Y3Ga3Cr2O12 in Ia-3d, temperature: 600 by Boltzmann equation in r²SCAN+U -> average phonon linewidth-to-frequency ratio at 600 K from the Boltzmann transport equation with r2SCAN+U 2.83 %
MgMo₂N₃ in P6₃/mmc, hexagonal by DFT (PBEsol) -> net magnetization 0.0 μB/atom
Ga3Mo4Se10S in P321 by r²SCAN+rVV10 -> net magnetization 0.0 μB/atom
PbSe₃ in P2₁/m, monoclinic by r²SCAN+rVV10 with the gap of HSE06, with independent particles -> extinction coefficient k of the film at 193 nm 1.76, film n at 193 nm 1.21
BaAs₂O₆ in P3̄1m, trigonal, temperature: 300 by hybrid DFT (HSE06) -> κL along the highest-κL direction (BTE, HSE06, 300 K) 14.90 W/(m·K), average isotopically pure lattice thermal conductivity at room temperature (BTE, HSE06) 11.71 W/(m·K), proportion of heat-carrying phonon scattering due to 4-phonon interactions at room temperature (Peierls-Boltzmann equation, HSE06 hybrid functional) 4.4 %, Λ at κ_cum/κL = 0.5 (HSE06 phonon BTE, 300 K) 21.7 nm, lattice thermal conductivity κa at room temperature (Boltzmann transport, HSE06 hybrid functional) 14.90 W/(m·K), lattice thermal conductivity κb at room temperature from HSE06 BTE calculations 14.90 W/(m·K)
Sc₂Mg₅N in R3̄m, rhombohedral by DFT (r2SCAN) -> formation energy per atom -0.5 eV atom⁻¹
Hg₃SeS₂(100) in P4₂/mnm, tetragonal by r²SCAN+rVV10 (remark: perhaps lowered by a distortion) -> surface energy σ 0.2 J m-2
YTc3Si2 in Cmcm by r²SCAN+rVV10 -> formation energy per atom -0.6 eV atom⁻¹